Simulation summary

Formula; Case; Functional; Remark; Harmonic wavenumber of the guest with the glass held still (highest mode) [cm-1]; Harmonic wavenumber of the guest with the glass held still (2nd highest mode) [cm-1]; Harmonic wavenumber of the guest with the glass held still (3rd highest mode) [cm-1]; Harmonic wavenumber of the guest with the glass held still (4th highest mode) [cm-1]; Harmonic wavenumber of the guest with the glass held still (5th highest mode) [cm-1]
GeSe2 glass; one CO molecule, at the top of the barrier in one periodic cell's bottleneck, closest contact 2.87 Å between O of the gas and Se of the glass, opening centred 2.44 Å from the nearest atom of the undisturbed structure; r2SCAN+rVV10; "a learned potential made the glass; what the saddle joins is unconfirmed; the top is approximate, as no saddle converged"; 2130; 210; 200; 130; 100